{"formula": "PtS2", "sg": "R-3m", "case": "sheet, 2 layers", "xc": "rev-vdW-DF2", "remark": "doubtful", "mean electron effective mass [electron masses]": 0.36}
{"formula": "K2AuIBr4", "sg": "C2/m", "xc": "DFT (PBEsol)", "remark": "doubtful", "mean electron effective mass [electron masses]": 0.10}
{"formula": "Na2LiNb3Rh3In3", "sg": "#44", "xc": "r2SCAN+SOC", "remark": "doubtful", "mean electron effective mass [electron masses]": 0.23}
{"formula": "Ag2Zn4AlGaSe8", "sg": "Amm2", "xc": "hybrid DFT (HSE06)", "mean electron effective mass [electron masses]": 0.13}
{"formula": "In2Al6AsPSb6", "sg": "#8", "xc": "SCAN+rVV10", "mean electron effective mass [electron masses]": 0.10}
{"formula": "GaSF", "sg": "#58", "case": "two-dimensional (2D) nanosheet, 4-layer stack", "xc": "HISS", "mean electron effective mass [electron masses]": 0.32}
{"formula": "CaHgO2", "sg": "#194", "xc": "r2SCAN+D3(BJ)-ATM", "mean electron effective mass [electron masses]": 0.59}
{"formula": "HfZrS2Se2", "sg": "#8", "case": "two-dimensional (2D) nanosheet, 3-layer stack", "xc": "rVV10", "remark": "doubtful", "mean electron effective mass [electron masses]": 0.49}
{"formula": "Pb4SSe3", "sg": "#11", "xc": "TASK", "remark": "doubtful", "mean electron effective mass [electron masses]": 0.19}
{"formula": "Ba3Sr3BiSb2Cl3", "sg": "#8", "xc": "HISS", "remark": "doubtful", "mean electron effective mass [electron masses]": 0.45}
{"formula": "SrCaNI", "sg": "#166", "xc": "PBEsol+D3(BJ)", "remark": "doubtful", "mean electron effective mass [electron masses]": 0.25}
{"formula": "MgCd2STe2", "sg": "#156", "xc": "SG4", "mean electron effective mass [electron masses]": 0.11}
{"formula": "In3GaTeSeS2", "sg": "#6", "xc": "hybrid DFT (HSE06)", "remark": "doubtful", "mean electron effective mass [electron masses]": 0.36}
{"formula": "ZrBrCl", "sg": "R3m", "case": "sheet, 1 layer", "xc": "DFT (r2SCAN)", "mean electron effective mass [electron masses]": 0.93}
{"formula": "TaNbO5", "sg": "#26", "xc": "BLYP", "mean electron effective mass [electron masses]": 0.75}
{"formula": "GaBSi4P2", "sg": "I-4", "xc": "DFT (r2SCAN)", "remark": "doubtful", "mean electron effective mass [electron masses]": 0.32}
{"formula": "BeCd2O3", "sg": "Cmc21", "xc": "SG4", "mean electron effective mass [electron masses]": 0.21}
{"formula": "Al3InO4", "sg": "#38", "xc": "hybrid DFT (HSE06)", "mean electron effective mass [electron masses]": 0.91}
{"formula": "Mg2GeO4", "sg": "#148", "xc": "DFT (r2SCAN)", "mean electron effective mass [electron masses]": 0.41}
{"formula": "Cd3Zn2TeSe4", "sg": "Cm", "xc": "DFT (PBEsol)", "mean electron effective mass [electron masses]": 0.06}
{"formula": "RbNaPb2As2", "sg": "P3m1", "xc": "AM05", "remark": "doubtful", "mean electron effective mass [electron masses]": 0.33}
{"formula": "NaBa4Ta3O12", "sg": "Im-3m", "xc": "DFT (r2SCAN)", "mean electron effective mass [electron masses]": 0.83}
{"formula": "Sr3STeSe", "sg": "#10", "xc": "PBEsol+D3(BJ)", "remark": "doubtful", "mean electron effective mass [electron masses]": 0.35}
{"formula": "CuC4NH3I", "sg": "#2", "xc": "DFT (LDA)", "mean electron effective mass [electron masses]": 3.04}
{"formula": "Mg2Zn3S4O", "sg": "#5", "xc": "r2SCAN+D3(BJ)-ATM", "mean electron effective mass [electron masses]": 0.24}
{"formula": "Cd4ZnTe5", "sg": "#82", "xc": "r2SCAN+D4", "mean electron effective mass [electron masses]": 0.09}
{"formula": "In3Ga5P4As4", "sg": "#8", "xc": "DFT (r2SCAN)", "mean electron effective mass [electron masses]": 0.08}
{"formula": "GaAlSeS", "sg": "#156", "case": "two-dimensional (2D) nanosheet, 4-layer stack", "xc": "DFT (LDA)", "mean electron effective mass [electron masses]": 0.55}
{"formula": "CoCl3", "sg": "#148", "xc": "rev-vdW-DF2", "remark": "doubtful", "mean electron effective mass [electron masses]": 3.88}
{"formula": "InAlTe3", "sg": "Cc", "xc": "PBEsol+D3(BJ)", "mean electron effective mass [electron masses]": 0.24}
{"formula": "Ba2MnB2O6", "sg": "#12", "xc": "DFT (r2SCAN)", "remark": "not the ground state; doubtful: two programs disagree under PBEsol", "mean electron effective mass [electron masses]": 1.48}
{"formula": "NaAgCd2In2S6", "sg": "#6", "xc": "vdW-DF-C09", "mean electron effective mass [electron masses]": 0.13}